{"compound": "Bi2InSe4", "space_group": "R-3m, #166", "method": "r²SCAN+rVV10", "average partial charge on bismuth by Bader partitioning [e]": 1.04, "average partial charge on indium by Bader partitioning [e]": 0.97, "average partial charge on selenium by Bader partitioning [e]": -0.76}
{"compound": "Au2Ba2Sr", "space_group": "P4/mbm, #127", "method": "r²SCAN", "average partial charge on barium by Bader partitioning [e]": 1.11, "average partial charge on strontium by Bader partitioning [e]": 0.79, "average partial charge on gold by Bader partitioning [e]": -1.50}